Br4CMgY2 (No. 164), temperature: 300, mass of: Mg, mass: 190.0 | Boltzmann equation in r2SCAN+rVV10, with Mg's mass set to 190 | mean lattice thermal conductivity at 300 K by the Boltzmann equation in r2SCAN, with one element's mass changed: 4.22 W/(m K) | lattice thermal conductivity in its best direction at 300 K by the Boltzmann equation in r2SCAN, with one element's mass changed: 6.05 W/(m K) | lattice thermal conductivity in its worst direction at 300 K by the Boltzmann equation in r2SCAN, with one element's mass changed: 0.55 W/(m K) | ratio of the best direction's lattice thermal conductivity to the worst's at 300 K by the Boltzmann equation in r2SCAN, with one element's mass changed: 11.02 | mean lattice thermal conductivity with one isotope of each element at 300 K by the Boltzmann equation in r2SCAN, with one element's mass changed: 4.28 W/(m K) | mean width of the phonons, as a share of their frequency, at 300 K by the Boltzmann equation in r2SCAN, with one element's mass changed: 2.2 %
Mg2NiZn3 (No. 194) | r²SCAN | volume: 15.0 Å³/atom
Hg5K2Se6 (No. 1) | r2SCAN+rVV10 | volume: 28.4 Å³/atom
As4BeGa4Te (No. 160) | HSE | calculated least direct gap: 1.26 eV
GeAsH (P3m1) | HSE06+D3 | calculated band gap: 1.94 eV
MgF (P4/nmm) | r²SCAN | formation energy: -2.62 eV/atom
CuZnPS4 (I-4) | a fit to the RPA's screening (on r2SCAN's bands) | inverse range of the screening: 1.27 Å⁻¹
Br6CaHf (No. 148) | G0W0@r2SCAN (with r2SCAN's spin-orbit coupling added) | calculated least direct gap by G0W0 with spin-orbit coupling: 5.26 eV | calculated excess of the least direct gap over the band gap by G0W0 with spin-orbit coupling: 0.07 eV